crystal & space group & system & lab value & method & remark & result \\
\hline
TiNbCN & P-1 & - & - & r2SCAN+SOC & - & N(E) within ~0.4 eV of E$_F$ 0.339 states/eV per atom \\
rock-salt HfN & Fm-3m & P substituting for N, 1 in 16 & - & PBEsol & - & N(E) within ~0.4 eV of E$_F$ 0.303 states/eV per atom \\
(001)-oriented InTaS$_2$Se$_2$ surface & P2$_1$/c, No. 14 & 12.7 Å film & - & PBEsol & - & EA 5.57 eV \\
(010)-oriented AlBN$_2$ surface & Cm, No. 8 & 5.4 Å film & - & PBE & - & average distance from each atom to its closest neighbor 1.566 Å; film thickness (nucleus to nucleus) 4.241 Å; minimum atomic pair distance r$_{min}$ 1.438 Å \\
BiAs & R3m & neutral As vacancy, 32-atom cell, As-rich & - & LDA & doubtful: it includes the strain energy of another functional's geometry & formation energy 1.54 eV \\
(100)-oriented Si$_5$C surface & Imm2, No. 44 & 5.3 Å film & - & PBE & - & N(E) within ~0.2 eV of E$_F$ 0.550 states/eV per atom \\
(11-20)-oriented InGaZnO$_4$ surface & R3m, No. 160 & 6.6 Å film & bulk InGaZnO4 (phase not stated): band gap 3.4 eV & PBEsol & - & computed VBM–CBM gap 1.59 eV \\
InGaP2 & Cm & - & - & PBEsol & - & formation energy from the elements -0.29 eV per atom \\
(110)-oriented ordered Sc$_{0.5}$In$_{0.5}$N surface & P4/mmm, No. 123 & 9.1 Å film & - & HSE06 & - & computed direct gap E$_g$,dir 1.605 eV \\
InAl$_6$P$_5$As$_2$ & Imm2, No. 44 & neutral phosphorus antisite on the arsenic site (next to 2 Al and 2 In), 28-atom cell, from the pure elements & - & PBE & doubtful: it includes the strain energy of another functional's geometry & formation energy -0.31 eV \\
GaAl$_2$N$_3$ & Cm, No. 8 & - & - & PBEsol & - & unit cell dimension a 11.48 Å; length of lattice vector b 3.136 Å; cell parameter along the c axis 7.419 Å; density 4.261 g cm⁻³; average distance from each atom to its closest neighbor 1.899 Å; lattice parameter β (conventional cell) 104.8 degrees \\
ordered Hf$_{0.25}$Zr$_{0.75}$O$_2$ & I-42m, No. 121 & niobium-for-zirconium substitution (site 1 of 2), 1 in 12 & - & r2SCAN & - & substitutional energy 3.33 eV \\